According to r²SCAN, the (100) facet of GaPt<sub>2</sub>YSi (space group P4/nmm, no. 129) (4.1 Å thin film) has an E<sub>vac</sub> − E<sub>F</sub> of 4.08 eV. At the HSE level, a 2D sheet of Mo<sub>4</sub>NbSSe<sub>9</sub> (remark: doubtful) shows an E<sub>vac</sub> − E<sub>F</sub> of 5.71 eV. At the HSE level, the (010) facet of GaTi<sub>2</sub>Ge<sub>3</sub> (space group Amm2, no. 38) (10.9 Å thin film) shows an E<sub>vac</sub> − E<sub>F</sub> of 4.60 eV. According to HSE, the (11-20) surface of Nb4W2Mo3 (space group P-3m1) (9.0 Å film) has an E<sub>vac</sub> − E<sub>F</sub> of 4.61 eV.